According to HSE06, an added F atom (bonded to 1 Si at 1.61 Å; 0.3 Å into the amorphous SiO2 from the interface at the Si face (0001) of 4H-SiC) at a regular C-C bond with added 2 F (charge +1; spin moment 1 μB; 0.1 Å into the 4H-SiC from the interface at the Si face (0001) of 4H-SiC) in a stack of SiO<sub>2</sub>/4H-SiC stack with (0001) and (000-1) interfaces (model 4) (remark: one small model of the interface; the passivant doesn't stay bonded at the defect; a bond of the stack has broken; the named bond stays whole, and another breaks) has a fluorine partial atomic charge (IAO scheme, ground state) of -0.50 e.
According to HSE06, an added F atom (bonded to 1 Ga at 1.90 Å and 1 In at 2.24 Å with an angle of 111°; 1.2 Å into the amorphous In3GaZn2O8 from the interface) at an O vacancy with added F (charge +1; 1.2 Å into the amorphous In3GaZn2O8 from the interface) in a stack of Al<sub>2</sub>O<sub>3</sub> on In<sub>3</sub>GaZn<sub>2</sub>O<sub>8</sub> (both amorphous) (remark: one small model of the interface) has a fluorine partial atomic charge (IAO scheme, ground state) of -0.50 e.
According to HSE06 on HSE06+D3(BJ) geometries, an added F atom (bonded to 3 Mo at 2.17 to 2.21 Å; 1.9 Å into the monolayer MoS2 from the interface) at an S vacancy with added 2 F (charge +2; 1.2 Å into the monolayer MoS2 from the interface) in a stack of amorphous SiO<sub>2</sub> film on a monolayer of MoS<sub>2</sub> (remark: one small model of the interface) has a fluorine partial atomic charge (IAO scheme, ground state) of -0.48 e.